Simulation summary

crystal; space group; system; theory; shear modulus [GPa]; Young's modulus [GPa]
tetragonal sodium tungsten nitride NaWN2; I-42d, No. 122; spin-restricted; r2SCAN; 33; 86